According to r²SCAN, an In atom (bonded to 6 O; 3.59 Å from the defect) at interstitial H (charge -1; as a hydroxyl; nearest metals Ga at 2.5 Å, In at 2.7 Å, In at 2.8 Å, In at 3.2 Å and Ga at 3.2 Å) in amorphous In-Ga-Zn oxide (In:Ga:Zn = 1:4:1) (remark: such values missed their lab check, which had only other elements; a learned potential made the glass; metals trap two of the electrons, and in HSE06 such forms are almost never as stable as charge +1) has a quadrupole coupling C_Q of ¹¹⁵In of -181 MHz and a field-gradient asymmetry η of 0.62.
According to r2SCAN+rVV10 + SOC, an adatom of Hf on free-standing monolayer 1T-HfS2 (remark: such values missed their lab check) has a transition level above valence band (+2/+1) of 0.64 eV, a transition level below conduction band (+2/+1) of 0.92 eV, a transition level relative to the vacuum level (+2/+1) of -6.00 eV, a transition level above valence band (+1/0) of 1.03 eV, a transition level below conduction band (+1/0) of 0.54 eV and a transition level relative to the vacuum level (+1/0) of -5.61 eV.
According to rev-vdW-DF2, an ordered monolayer of the amine C8H19N (R-NH2 → RNH2*, R = octyl) on bare (100)-oriented TiC surface (4.29 molecules per nm², 2 per cell) (remark: not checked against measurements) has a reaction energy per molecule (from the uncoated surface and the gas, negative if favourable) of -1.42 eV, a reaction energy per area (from the uncoated surface and the gas, negative if favourable) of -6.1 eV/nm² and a work function of the uncoated surface of 4.70 eV.
According to PBEsol on HSE06 geometries, Li on Mg's site next to N on O's site in MgO (space group Fm-3m) (charge 0, spin 1, about C2v symmetry, nucleus: O with 6 Mg at 2.09 to 2.13 Å, 2.96 Å from the atom with the most spin, mean of 4 alike) has an isotropic ¹⁷O hyperfine coupling a of -1.45 MHz, an axial ¹⁷O hyperfine coupling b (A∥ = a + 2b) of -3.50 MHz and a net spin on the atom (in its Voronoi cell) of 0.040 electrons.